Q: What does DFT (r2SCAN) give for Mg4Zn3O7 (Cmmm)?
A: The shear modulus G is 107 GPa and the Young's modulus is 267 GPa.

Q: What does DFT (r2SCAN) give for LiSr2TeF3 (P4/nmm)?
A: The shear modulus G is 31.3 GPa and the Young's modulus is 78.3 GPa.